DFT results

compound & symmetry & theory & remark & result \\
\hline
ordered Ga0.2Al0.8P & R3m, rhombohedral & r2SCAN+rVV10 & - & ΔE vs. competing phases 1 meV/atom; energy of cohesion 4.26 eV atom⁻¹ \\
Zr2WN2 & P4/nmm, tetragonal & r2SCAN & - & ΔE vs. competing phases 32 meV/atom; N(EF) 0.21 per eV per atom \\
W3Tc & Fm-3m, cubic & r2SCAN & with spin-orbit coupling & ΔE vs. competing phases 62 meV/atom \\
TeSe2 & R-3m, rhombohedral & r2SCAN+rVV10 & - & ΔE vs. competing phases 19 meV/atom \\